First-principles data

Q: What does RPBE give for Ni$_{2}$Pt$_{3}$(100) [P-1]?
A: The DFT (RPBE) adsorption energy for H* is -0.37 eV, the DFT (RPBE) adsorption energy for S* is -1.409 eV and the DFT-RPBE ΔΔE_ads(H − S) is 1.04 eV.

Q: What does RPBE give for spinel Co$_{2}$GeO$_{4}$(100) (remark: relaxed again into space group I4_122)?
A: The DFT (RPBE) adsorption energy for H* is 0.01 eV, the DFT (RPBE) adsorption energy for Cl* is 0.45 eV and the DFT-RPBE ΔΔE_ads(H − Cl) is -0.44 eV.